Within r²SCAN, Ba2Sr4Se3Te3 (space group C2/m) is found to have an average distance d$_{avg}$ from Ba to the 6 nearest atoms of 3.360 Å and an average distance d$_{avg}$ from Sr to the 6 nearest atoms of 3.286 Å.
Ba$_{2}$AgAuO$_{4}$ (space group C2/m) was studied in r²SCAN, where its average distance d$_{avg}$ from Ba to the 6 nearest atoms equals 2.723 Å.